Computed values

In experiments on Bi2O3 (P21/c), the cohesive energy is 3.61 eV per atom (heats of formation). In experiments on Bi2O3 (α (bismite), P21/c), the density is 9.371 g/cm³ (298 K, X-ray density). Within r2SCAN+rVV10, ε-Bi2O3 [Pccn] is found to have a volumetric mass density of 8.94 g/cc, a signed distance to the hull of all other phases (positive above) of 14 meV per atom and an atomization energy per atom of 4.06 eV/atom.
Within r2SCAN+rVV10, CuSiO3 [Pmma] is found to have a volumetric mass density of 4.14 g/cc, a signed distance to the hull of all other phases (positive above) of 56 meV per atom and an atomization energy per atom of 5.60 eV/atom.
Rb17BaMg9OF35 [I4mm, No. 107] was studied in r2SCAN+rVV10, where its volumetric mass density equals 4.14 g/cc, its signed distance to the hull of all other phases (positive above) equals 20 meV per atom and its atomization energy per atom equals 4.46 eV/atom.
Within r2SCAN meta-GGA, Ba4ZrW2O12 [R-3m, No. 166] is found to have a calculated energy band gap of 3.5 eV.